DFT results

amorphous Zr50Si37Ti13 oxide; r2SCAN with HSE06's shift (remark: a learned potential made the glass); theoretical Eg (Tauc): 4.82 eV; refractive index at 633 nm: 1.929
non-crystalline Co0.72Ta0.16Zr0.12; DFT (r2SCAN) (remark: a learned potential made the glass); mass density ρm: 10.34 g/cm3; mean coordination number ⟨r⟩: 12.4; mean bond distance: 2.658 Å; ΔEf: -0.000764 eV/atom
La0.66Mg0.18Hf0.11Zr0.05Ox glass; r2SCAN with HSE06's shift (remark: a learned potential made the glass); theoretical Eg (Tauc): 5.13 eV; refractive index at 633 nm: 2.056
amorphous Hf52La48 oxide; r2SCAN with HSE06's shift (remark: a learned potential made the glass); theoretical Eg (Tauc): 5.41 eV; refractive index at 633 nm: 2.048
silicon zirconium aluminum oxynitride glass (Si0.56Zr0.24Al0.2O0.76N0.76); r2SCAN+rVV10 (remark: a learned potential made the glass); mass density ρm: 3.663 g/cm3; elastic modulus: 164 GPa; avg. CN of cations: 4.52; mean bond distance: 1.878 Å; ΔEf: -2.17 eV/atom
aluminum boron oxynitride glass (Al0.55B0.45O0.947N0.368); DFT (r2SCAN) (remark: a learned potential made the glass); static dielectric constant: 7.39
amorphous Zr66Al34 oxide; r2SCAN with HSE06's shift (remark: a learned potential made the glass); theoretical Eg (Tauc): 5.29 eV; refractive index at 633 nm: 2.063
Se0.59Si0.24Sb0.17 glass; r2SCAN with HSE06's shift (remark: a learned potential made the glass); refractive index at 1550 nm: 2.469
hafnium lanthanum aluminum oxynitride glass (Hf0.66La0.28Al0.06O0.896N0.623); r2SCAN+rVV10 (remark: a learned potential made the glass); mass density ρm: 8.391 g/cm3; elastic modulus: 128 GPa; avg. CN of cations: 5.85; mean bond distance: 2.238 Å; ΔEf: -2.84 eV/atom
boron silicon oxynitride glass (B0.53Si0.47O0.779N0.637); r2SCAN with HSE06's shift (remark: a learned potential made the glass); theoretical Eg (Tauc): 5.00 eV; refractive index at 633 nm: 1.686
Hf0.54Sc0.35Sr0.11Ox glass; r2SCAN+rVV10 (remark: a learned potential made the glass); mass density ρm: 7.031 g/cm3; elastic modulus: 128 GPa; avg. CN of cations: 6.16; mean bond distance: 2.160 Å; ΔEf: -3.72 eV/atom
Te0.44As0.29Se0.27 glass; r2SCAN+rVV10 (remark: a learned potential made the glass); mass density ρm: 5.102 g/cm3; elastic modulus: 17.1 GPa; mean coordination number ⟨r⟩: 2.33; mean bond distance: 2.591 Å; ΔEf: 0.0551 eV/atom
zinc indium tin oxide glass (In/(Zn+In+Sn) = 0.27, Sn/(Zn+In+Sn) = 0.11); r2SCAN+rVV10 (remark: a learned potential made the glass); mass density ρm: 6.262 g/cm3; elastic modulus: 101 GPa; avg. CN of cations: 4.81; mean bond distance: 2.051 Å; ΔEf: -1.65 eV/atom
amorphous Sb23Ge14As5S58; r2SCAN with HSE06's shift (remark: a learned potential made the glass; this method failed a lab check: Tauc gap, between like materials); theoretical Eg (Tauc): 1.92 eV
amorphous Ge24Sb10Ga8Se58; a learned potential; ρ_mass: 4.707 g/cm3; number density n: 35.00 atoms/nm³; average coordination: 2.888
Te0.53As0.35S0.12 glass; r2SCAN+rVV10 (remark: a learned potential made the glass); mass density ρm: 5.071 g/cm3; elastic modulus: 18.2 GPa; mean coordination number ⟨r⟩: 2.41; mean bond distance: 2.605 Å; ΔEf: 0.0852 eV/atom